| Formula | Space group | Case | Theory | Surface formation energy [J/m2] |
|---|---|---|---|---|
| HgZnTe2 | Pmn21 | (100) surface, 6.6 Å film | r2SCAN+rVV10 | 0.3 |